DFT results

## PbTcO3 (C2221)
r2SCAN results
density ρ: 8.83 g cm⁻³
cohesion energy: 4.98 eV atom⁻¹

## Co<sub>2</sub>Au<sub>4</sub>Al<sub>2</sub>Si (I4/mmm)
r2SCAN results
density ρ: 12.82 g cm⁻³
formation energy with respect to competing phases: 56 meV/atom
cohesion energy: 4.18 eV atom⁻¹
D(E<sub>F</sub>): 0.25 per eV per atom

## TaVO<sub>4</sub> (P2<sub>1</sub>2<sub>1</sub>2)
r2SCAN+rVV10 results
density ρ: 7.54 g cm⁻³
formation energy with respect to competing phases: 39 meV/atom
cohesion energy: 7.07 eV atom⁻¹

## orthorhombic lanthanum yttriate (Pnma)
r2SCAN results
density ρ: 6.00 g cm⁻³
formation energy with respect to competing phases: 16 meV/atom
cohesion energy: 7.08 eV atom⁻¹

## Rb<sub>4</sub>W<sub>4</sub>O<sub>13</sub> (Cmcm)
r2SCAN results
density ρ: 7.72 g cm⁻³
formation energy with respect to competing phases: 116 meV/atom
cohesion energy: 5.65 eV atom⁻¹
D(E<sub>F</sub>): 0.12 per eV per atom

## CrNbMo<sub>2</sub>O<sub>10</sub> (Pmn2<sub>1</sub>)
r2SCAN+U results
density ρ: 3.46 g cm⁻³
formation energy with respect to competing phases: 8 meV/atom

## Cd2SnO4 (Pbam)
r2SCAN results
density ρ: 7.62 g cm⁻³
formation energy with respect to competing phases: -15 meV/atom
cohesion energy: 3.92 eV atom⁻¹

## Co<sub>7</sub>GeF<sub>16</sub> (Pm)
r2SCAN+U results
density ρ: 4.52 g cm⁻³
formation energy with respect to competing phases: 50 meV/atom

## Fe6SnGe (P-6m2)
r2SCAN results
density ρ: 8.25 g cm⁻³
formation energy with respect to competing phases: 96 meV/atom
cohesion energy: 4.34 eV atom⁻¹
D(E<sub>F</sub>): 0.54 per eV per atom

## Sr<sub>2</sub>VO<sub>4</sub>I (Pbcm)
r2SCAN results
density ρ: 4.70 g cm⁻³
formation energy with respect to competing phases: -35 meV/atom
cohesion energy: 5.56 eV atom⁻¹

## Y<sub>7</sub>Cu<sub>16</sub>ZnO<sub>32</sub> (P1)
HSE06 results
density ρ: 6.12 g cm⁻³
formation energy with respect to competing phases: 43 meV/atom

## Ca<sub>2</sub>ThB<sub>6</sub>C<sub>6</sub> (Pbam)
PBEsol results
density ρ: 4.70 g cm⁻³
formation energy with respect to competing phases: -2 meV/atom
D(E<sub>F</sub>): 0.15 per eV per atom

## BaGd<sub>2</sub>NiO<sub>5</sub> (Immm)
r2SCAN results
density ρ: 7.75 g cm⁻³
formation energy with respect to competing phases: -1 meV/atom
cohesion energy: 6.20 eV atom⁻¹

## La<sub>2</sub>YbAlBr<sub>3</sub> (P4/mmm)
r2SCAN+rVV10 results
density ρ: 5.29 g cm⁻³
formation energy with respect to competing phases: 76 meV/atom
cohesion energy: 4.16 eV atom⁻¹
D(E<sub>F</sub>): 0.40 per eV per atom

## VBO<sub>4</sub> (I-4)
r2SCAN+rVV10 results
density ρ: 2.62 g cm⁻³
formation energy with respect to competing phases: 39 meV/atom
cohesion energy: 6.27 eV atom⁻¹

## KLa<sub>2</sub>Te<sub>3</sub> (P6<sub>3</sub>/mmc)
r2SCAN+rVV10 results
density ρ: 5.27 g cm⁻³
formation energy with respect to competing phases: 16 meV/atom
cohesion energy: 4.58 eV atom⁻¹
D(E<sub>F</sub>): 0.34 per eV per atom